At the r²SCAN+rVV10 level, PbVCSn (Pmm2) (remark: doubtful: it includes the strain energy of another functional's geometry) shows a formation energy of 0.61 eV atom⁻¹.
At the GGA-PBE level, LiAgCl2 (R-3m, #166) shows a formation energy of -1.13 eV atom⁻¹.
According to MACE-MPA-0 (machine-learned potential), HfNbO4 (Pmmn, #59) has a formation energy of -3.08 eV atom⁻¹.
At the WC level, Cs2RbBiH6 (Fm-3m) (remark: doubtful: it includes the strain energy of another functional's geometry) shows a formation energy of -0.13 eV atom⁻¹.